| Compound | Case | Method | Remark | PE gain (t = 11.8 fs) [eV] | PE gain (t = 26.8 fs) [eV] | PE gain (t = 43.3 fs) [eV] | PE gain (t = 64.3 fs) [eV] | PE gain (t = 89.8 fs) [eV] |
|---|---|---|---|---|---|---|---|---|
| hydroxylated monoclinic HfO2(001), with 7.6 bridging OH per nm², then modified (added HCl: 5.7 per nm²) | recoil ejection of H2O from the surface, single trajectory, recoil energy 1.915 eV, whole H2O group kicked along the outward surface normal, 1 O–Hf bond to the surface, group's O atom 1.14 Å below the topmost atom, 1.06 nm² cell, 0 K | r2SCAN molecular dynamics | may be off, as the trajectory didn't conserve energy well | 0.43 | 0.91 | 1.10 | 1.20 | 1.30 |